First-principles data

formula  space group  theory  volume scaling exponent of the magnetic moment  bulk modulus [GPa]
SrY₃(BO₃)₄  #155  r²SCAN  0.16  110